Simulation summary

| Crystal | Space group | Method | Permittivity at 633 nm (ε1) | Permittivity at 633 nm (ε2) |
|---|---|---|---|---|
| intermetallic Ag2Zn | P-3m1 | DFT (r2SCAN) | -18 | 5.9 |
| Zr2NiSiP | P63/mmc | DFT (r2SCAN) | 4.2 | 17 |